Compound; Symmetry; System; Functional; Remark; Result
Be1 In1 N1; P2_1/c, No. 14; -; PET-MAD-S 1.6 (machine-learned potential); -; bulk modulus B 68 GPa
Hf1 Mo1 N2; P-6m2, No. 187; uniaxial ε_[1-100] = +1.6%, ε_⊥ = 0; GGA-PBEsol; -; "density of states within about 0.2 eV of the Fermi energy 0.457 states/eV per atom; elastic strain energy 3.397 meV/atom; uniaxial normal stress (compression negative) 5.485 GPa"
La2 Ni1 Pd1 Si4; Amm2, No. 38; -; GGA-PBE; -; calculated band-gap energy 0.00 eV
GeSi2N4; Pm; -3.6% biaxial strain in the (100) plane, other dimensions held; GGA-PBEsol; -; electron band mass 0.82 m₀
Hg1 Pb1 Sc4; P-6m2, No. 187; -; SevenNet-0 (machine-learned potential); -; "polycrystalline shear modulus in the Voigt-Reuss-Hill approximation 10.54 GPa; isotropic Young's modulus in the Voigt–Reuss–Hill (VRH) scheme 30.09 GPa; C11 88.98 GPa; C12 77.23 GPa; C13 45.97 GPa; C33 108.4 GPa"
Cd1 Hg1 S2; P3m1, No. 156; -; Stillinger-Weber (force field); without LO-TO splitting; top zone-centre optical mode 370 cm-1
Hf1 S1 Se1; P3m1, No. 156; -3.6% equibiaxial strain in (0001), other strain components zero; optB88-vdW; doubtful: the gap is so narrow that the bands may be crossed or inverted; calculated band-gap energy 0.14 eV
diiron trioxide; R-3c, No. 167; under biaxial strain of +1.6% in the (0001) plane; GGA-PBEsol; doubtful: the run may have ended in a false, metastable or unconverged electronic or spin state; strain component in the direction normal to (0001) -1.907 %